1. kingite (Al3(PO4)2F3·7H2O): HSE calculated smallest valence-to-conduction band separation at the same k-point 7.34 eV, calculated Eg^SOC 7.27 eV
2. Y3Ni8Ga (R3m): r²SCAN Ga 4p orbital occupancy per atom 2.3, gallium 4p band centre (filled states only, Fermi level at zero) -3.47 eV
3. NiAuZn6 (C2/m): r²SCAN Ni 3d PDOS at EF (states/eV/Ni atom) 0.47, Au 5d PDOS at EF (states/eV/Au atom) 0.047, Zn 3d PDOS at EF (states/eV/Zn atom) 0.005
4. Ta4CuGe (I422): r²SCAN Ta 5d PDOS at EF (states/eV/Ta atom) 0.63, Cu 3d PDOS at EF (states/eV/Cu atom) 0.17, Ge 4s PDOS at EF (states/eV/Ge atom) 0.007, Ge 4p PDOS at EF (states/eV/Ge atom) 0.066
5. TiFeRuAl (F-43m): r²SCAN distance between the nearest iron and aluminum atoms 2.59 angstrom, distance between the nearest titanium and iron atoms 2.59 angstrom, distance between the nearest titanium and ruthenium atoms 2.59 angstrom
6. CaCu6Ga4 (P-6m2): r²SCAN imaginary part of the interband dielectric function at 0.5 eV 105, imaginary part of the interband dielectric function at 0.75 eV 67, imaginary part of the interband dielectric function at 1 eV 43, imaginary part of the interband dielectric function at 1.25 eV 27, imaginary part of the interband dielectric function at 1.5 eV 18, imaginary part of the interband dielectric function at 2 eV 13
7. Cs2LiNbS4 (P-1): HSE calculated bandgap 3.40 eV
8. Ba2MnInSe5 (Cmc21): r²SCAN+rVV10 Ba 5p orbital occupancy per atom 6.0, barium 5p band centre (filled states only, Fermi level at zero) -12.30 eV, Mn 3d orbital occupancy per atom 5.3, manganese 3d band centre (filled states only, Fermi level at zero) -2.93 eV, In 5s orbital occupancy per atom 1.0, indium 5s band centre (filled states only, Fermi level at zero) -5.66 eV